First-principles data

According to r2SCAN+rVV10 with HSE06 band edges, TiC(100) (Fm-3m) on a CdS(10-10) (P6_3mc) substrate (remark: this method failed a lab check: a barrier's change between two metals on one substrate) has an electron barrier height of 0.94 eV and a hole barrier height of 1.25 eV. At the r2SCAN+rVV10 with HSE06 band edges level, Sc5Si3(10-10) (P6_3/mcm) on a MgTe2(110) (Pa-3) substrate (remark: this method failed a lab check: a barrier's change between two metals on one substrate) shows an electron barrier height of 0.50 eV and a hole barrier height of 1.24 eV. At the r2SCAN+rVV10 with HSE06 band edges level, Y3TaO7(110) (C222_1) deposited on CeO2(111) (Fm-3m) shows a valence band offset Ev(Y3TaO7) − Ev(CeO2) of -0.20 eV and a conduction band offset Ec(Y3TaO7) − Ec(CeO2) of 1.39 eV. According to r2SCAN, crystalline HfWC2/amorphous Al2O3 (remark: a learned potential made the glass) has an electrode work function (WF) after interface cleavage of 3.505 eV and an unrelaxed interfacial separation energy per unit area of 1.524 J/m2. At the r2SCAN+rVV10 level, a film of Lu(0001) (P6_3/mmc) on BaHfN2(001) (P4/nmm) shows a minimum distance across the interface d_min of 2.22 Å and a dipole potential step across the interface of 3.29 eV. At the r2SCAN+rVV10 level, a film of Co(0001) (P6_3/mmc) on SrF2(111) (Fm-3m) (remark: this method failed a lab check: work of separation) shows an ideal work of separation (W_sep) of 0.75 J/m2. According to r2SCAN+rVV10, a film of FeB(110) (Pnma) on ZrO2(111) (P2_1/c) (remark: this method failed a lab check: work of separation) has an ideal work of separation (W_sep) of 1.37 J/m2. At the r2SCAN+rVV10 level, I4/mmm WSi2(110) on Pm-3m VRh3(111) shows an ideal work of separation (W_sep) of 5.25 J/m2, a minimum distance across the interface d_min of 2.49 Å and a contact potential across the interface of -0.84 eV. According to r2SCAN with HSE06 band edges, the MoRh3/GaP(100) interface (remark: this method failed its lab check) has an electron barrier height of 1.29 eV and a hole barrier height of 0.95 eV. According to r2SCAN, Al-doped NiGe(212)/Ge(001) interface (Al on Ge site) (1.55 x 10^14 cm^-2) (remark: the contact is strongly strained; an idealized interface; this method failed its lab check) has a ΔE (substituting for Ge in bulk NiGe, relative to the main interface site) of 0.19 eV. According to r2SCAN, an amorphous Hf0.7Al0.3O1.13N0.48/ML MoTe2 gate stack (remark: a learned potential made the glass; this method failed its lab check) has a gate dielectric density of 8.001 g/cm3 and an optical permittivity of the dielectric of 4.617. At the r2SCAN+rVV10 level, I4/mmm NbPd3(001) on Fm-3m LuN(100) shows a minimum distance across the interface d_min of 2.07 Å and a dipole potential step across the interface of 2.08 eV. At the r2SCAN+rVV10 level, a film of LaZn(100) (Pm-3m) on SrBr2(001) (P4/n) (remark: this method failed a lab check: work of separation) shows an ideal work of separation (W_sep) of 0.71 J/m2. According to a dielectric-dependent hybrid+SOC, the Ca0.5Pb0.5SnO3/KNb0.25Sb0.75O3 heterojunction, coherently strained to (001)-oriented PrScO3 (remark: this method failed a lab check: barrier for electrons) has a conduction band offset Ec(KNb0.25Sb0.75O3) − Ec(Ca0.5Pb0.5SnO3) of -1.425 eV. At the r2SCAN with HSE06 band edges level, AuCu3 on c-BN(110) (remark: this method failed its lab check) shows an electron barrier height of 2.56 eV and a hole barrier height of 3.22 eV. According to r2SCAN, NiZr/amorphous HfSiO4 (remark: a learned potential made the glass; this method failed a lab check: effective work function on HfO₂) has an effective work function (EWF) of 3.937 eV.